Computed values

r2SCAN gives WZ InAs a lowest optical phonon frequency at Γ (imaginary shown as negative) of 42.07 cm^-1.

PBEsol gives WMn3Zn4 (space group P4/mmm) an electronic DOS in a window of about ±0.2 eV centered on the Fermi energy of 0.558 states/eV per atom, a spin polarisation near the Fermi level of -14.03 % and a maximum local spin moment of 3.112 Bohr magnetons.

r2SCAN gives Fe₃Mn₃Si₂ (space group P-6m2) (remark: doubtful: it includes the strain energy of another functional's geometry) an enthalpy of formation of -0.1 eV per atom.

r2SCAN gives AlGa₂In₃N₆ (space group P3m1) an electron band mass of 0.11 m_0.